Calculations on the reaction (CH3)2NNH2* → CH3N(CH2)NH2* + H* on Mo(110) precovered with 10.7 O per nm² (1.12 nm² cell) with optB88-vdW//rev-vdW-DF2 (remark: the same calculation in rev-vdW-DF2 missed its lab check on clean surfaces' barriers; the layer rearranges into a higher form than its reference, and a lower one may exist; the layer has a lower arrangement that the search missed; the barrier may be too high, as the path starts above the reactants' lowest state) yield an activation barrier from the adsorbed reactant of 1.67 eV. Calculations on the Cl–Se complex (Clᵢ–Se_Si) in Si (μ_tot(q = +1) = 0 μB, μ_tot(q = 0) = 1 μB) with hybrid DFT (HSE06) (remark: it has rearranged away from the named sites; depends on the cell's size) yield a mass-weighted displacement ΔQ between the charge states (+1/0) of 0.40 amu^½ Å and a largest displacement of an atom between the charge states (+1/0) of 0.02 Å.